| compound | case | functional | remark | quadrupole coupling C_Q of ¹⁷O [MHz] | field-gradient asymmetry η |
|---|---|---|---|---|---|
| underdense amorphous InGaZnO₄ of density 4.75 g/cm³ | O atom (bonded to 1 In, 1 Ga and 2 Zn; 3.20 Å from the defect) at an O vacancy (charge +2; the missing O was bonded to 3 In and 1 Ga; nearest metals In at 2.4 Å, In at 2.6 Å, Ga at 2.7 Å, In at 3.0 Å and Zn at 3.6 Å) | r²SCAN | such values missed their lab check; a learned potential made the glass; the structure isn't a minimum in HSE06; includes a lasting rearrangement of the glass | 2.46 | 0.65 |